{"compound": "hafnium disilicide", "space_group": "Cmcm", "system": "free-standing 0.58 nm diameter [100] nanowire, 6 atoms/cell, cell formula Hf2Si4, competing magnetic solution, m_max = 0.15 μ_B, Σm_i = 0.36 μ_B", "method": "r²SCAN", "remark": "not checked against measurements; magnetic here, unlike the bulk, perhaps spuriously; another spin state competes", "ballistic conductance per cross-sectional area (300 K, current along the wire) [×10¹⁵ S/m²]": 0.441}